Computed values

## NaCaAlF6 (space group P-6c2), ion: Ca, by: vacancy, directions: 1
r2SCAN (on a learned potential's structures, which DFT didn't relax again where its forces were small, with any size correction from that potential's own relaxations) results
Ca vacancy migration barrier: 1.19 eV